{"compound": "glassy Hf2Si2O5N2", "system": "one H2 molecule, at one cell's lowest site, centred 2.58 Å from the nearest atom of the undisturbed glass, closest contact H to O 2.39 Å, at rest", "method": "r2SCAN+rVV10", "remark": "a learned potential made the glass", "harmonic wavenumber of the guest with the glass held still (highest mode) [cm-1]": 4380, "harmonic wavenumber of the guest with the glass held still (2nd highest mode) [cm-1]": 500, "harmonic wavenumber of the guest with the glass held still (3rd highest mode) [cm-1]": 380, "harmonic wavenumber of the guest with the glass held still (4th highest mode) [cm-1]": 300, "harmonic wavenumber of the guest with the glass held still (5th highest mode) [cm-1]": 200}
{"compound": "amorphous Si4O5N2", "system": "one NH3 molecule, at one cell's bottleneck, in a ring of 8 Si, 3 N and 5 O atoms, centred 2.03 Å from the nearest atom of the undisturbed glass, closest contact H to O 1.94 Å, at the transition state", "method": "r2SCAN+rVV10", "remark": "a learned potential made the glass; a lower path may be missing", "harmonic wavenumber of the guest with the glass held still (highest mode) [cm-1]": 3760, "harmonic wavenumber of the guest with the glass held still (2nd highest mode) [cm-1]": 3680, "harmonic wavenumber of the guest with the glass held still (3rd highest mode) [cm-1]": 3500, "harmonic wavenumber of the guest with the glass held still (4th highest mode) [cm-1]": 1610, "harmonic wavenumber of the guest with the glass held still (5th highest mode) [cm-1]": 1530, "harmonic wavenumber of the guest with the glass held still (6th highest mode) [cm-1]": 820}
{"compound": "amorphous Si42C10O64 cell representing H-free SiOC with 9 at.% C", "system": "one NO molecule, at one cell's bottleneck, in a ring of 8 Si, 1 C and 7 O atoms, centred 2.29 Å from the nearest atom of the undisturbed glass, closest contact O to O 2.50 Å, at the transition state", "method": "r2SCAN+rVV10", "remark": "the glass is a bond-switching model; the search can miss sites where the gas takes an electron or reacts; the barrier is only a lower bound for its path", "harmonic wavenumber of the guest with the glass held still (highest mode) [cm-1]": 1990, "harmonic wavenumber of the guest with the glass held still (2nd highest mode) [cm-1]": 290, "harmonic wavenumber of the guest with the glass held still (3rd highest mode) [cm-1]": 180, "harmonic wavenumber of the guest with the glass held still (4th highest mode) [cm-1]": 180, "harmonic wavenumber of the guest with the glass held still (5th highest mode) [cm-1]": 150}
{"compound": "amorphous Zr2Al2O7", "system": "one Ar atom, at one cell's bottleneck, in a ring of 4 Al, 1 Zr and 5 O atoms, centred 2.17 Å from the nearest atom of the undisturbed glass, closest contact Ar to O 2.39 Å, at the transition state", "method": "r2SCAN+rVV10", "remark": "a learned potential made the glass; bonds of the glass change; a lower path may be missing", "harmonic wavenumber of the guest with the glass held still (highest mode) [cm-1]": 370, "harmonic wavenumber of the guest with the glass held still (2nd highest mode) [cm-1]": 270}
{"compound": "glassy La2Si2O7", "system": "one H2O molecule, at one cell's lowest site, centred 2.14 Å from the nearest atom of the undisturbed glass, closest contact H to O 1.52 Å, at rest", "method": "r2SCAN+rVV10", "remark": "a learned potential made the glass; bonds of the glass change; for the intact gas, which may also react with the glass; a lower site may be missing", "harmonic wavenumber of the guest with the glass held still (highest mode) [cm-1]": 3580, "harmonic wavenumber of the guest with the glass held still (2nd highest mode) [cm-1]": 2630, "harmonic wavenumber of the guest with the glass held still (3rd highest mode) [cm-1]": 1620, "harmonic wavenumber of the guest with the glass held still (4th highest mode) [cm-1]": 980, "harmonic wavenumber of the guest with the glass held still (5th highest mode) [cm-1]": 820, "harmonic wavenumber of the guest with the glass held still (6th highest mode) [cm-1]": 590}
{"compound": "borophosphosilicate glass (BPSG) with 3 B and 2 P atoms per 14 Si atoms (Si28B6P4O75 cell)", "system": "one NH3 molecule, at one cell's bottleneck, in a ring of 9 Si, 1 B, 2 P and 12 O atoms, centred 2.25 Å from the nearest atom of the undisturbed glass, closest contact H to O 2.10 Å, at the transition state", "method": "r2SCAN+rVV10", "remark": "the glass is a bond-switching model; the barrier is only a lower bound for its path; a lower path may be missing", "harmonic wavenumber of the guest with the glass held still (highest mode) [cm-1]": 3640, "harmonic wavenumber of the guest with the glass held still (2nd highest mode) [cm-1]": 3590, "harmonic wavenumber of the guest with the glass held still (3rd highest mode) [cm-1]": 3470, "harmonic wavenumber of the guest with the glass held still (4th highest mode) [cm-1]": 1640, "harmonic wavenumber of the guest with the glass held still (5th highest mode) [cm-1]": 1600, "harmonic wavenumber of the guest with the glass held still (6th highest mode) [cm-1]": 1010}
{"compound": "glassy GeO2", "system": "one Ar atom, at one cell's lowest site, centred 3.25 Å from the nearest atom of the undisturbed glass, closest contact Ar to O 3.29 Å, at rest", "method": "r2SCAN+rVV10", "remark": "a learned potential made the glass", "harmonic wavenumber of the guest with the glass held still (highest mode) [cm-1]": 60, "harmonic wavenumber of the guest with the glass held still (2nd highest mode) [cm-1]": 60, "harmonic wavenumber of the guest with the glass held still (3rd highest mode) [cm-1]": 40}
{"compound": "amorphous As2Se3", "system": "one CO molecule, at one cell's bottleneck, centred 2.27 Å from the nearest atom of the undisturbed glass, closest contact C to As 2.84 Å, at the transition state", "method": "r2SCAN+rVV10", "remark": "a learned potential made the glass; one of the path's saddles is unconfirmed, so the barrier may be too low; a lower path may be missing", "harmonic wavenumber of the guest with the glass held still (highest mode) [cm-1]": 2060, "harmonic wavenumber of the guest with the glass held still (2nd highest mode) [cm-1]": 240, "harmonic wavenumber of the guest with the glass held still (3rd highest mode) [cm-1]": 160, "harmonic wavenumber of the guest with the glass held still (4th highest mode) [cm-1]": 160, "harmonic wavenumber of the guest with the glass held still (5th highest mode) [cm-1]": 150}